{"compound": "gaseous BCl2(iPr-amd)", "system": "name: dichloro(N,N'-diisopropylacetamidinato)borane", "method": "ωB97M-V without VV10//ωB97X-D3(BJ)", "remark": "not checked against measurements", "static isotropic electronic polarizability α_iso [Å³]": 22.9}
{"compound": "gaseous NbCl5(SMe2)", "system": "name: pentachloro(dimethyl sulfide)niobium", "method": "ωB97M-V without VV10//ωB97X-D3(BJ)", "remark": "not checked against measurements", "static isotropic electronic polarizability α_iso [Å³]": 25.1}
{"compound": "gaseous In(OH)(Me-amd)2", "system": "name: bis(N,N'-dimethylacetamidinato)(hydroxo)indium", "method": "ωB97M-V without VV10//ωB97X-D3(BJ)", "remark": "not checked against measurements", "static isotropic electronic polarizability α_iso [Å³]": 25.2}
{"compound": "gaseous Mg(OiPr)2", "system": "name: diisopropoxomagnesium", "method": "ωB97M-V without VV10//ωB97X-D3(BJ)", "remark": "not checked against measurements", "static isotropic electronic polarizability α_iso [Å³]": 15.8}
{"compound": "gaseous V(SiMe3)Cl3", "system": "name: trichloro(trimethylsilyl)vanadium", "method": "ωB97M-V without VV10//ωB97X-D3(BJ)", "remark": "not checked against measurements", "static isotropic electronic polarizability α_iso [Å³]": 21.8}
{"compound": "gaseous NbCl4(OSiMe3)", "system": "name: tetrachloro(trimethylsiloxo)niobium", "method": "ωB97M-V without VV10//ωB97X-D3(BJ)", "remark": "not checked against measurements", "static isotropic electronic polarizability α_iso [Å³]": 25.1}